InGaZnO₄ quenched into the amorphous state at 270 K ps⁻¹, Zn atom (bonded to 5 O; 3.48 Å from the defect) at interstitial H (charge +1; as a hydroxyl; nearest metals Zn at 2.5 Å, In at 2.8 Å, In at 2.8 Å, Ga at 3.0 Å and In at 3.1 Å) by LAK on r2SCAN geometries (remark: such values missed their lab check; a learned potential made the glass) => ⁶⁷Zn quadrupolar coupling constant C_Q 33.3 MHz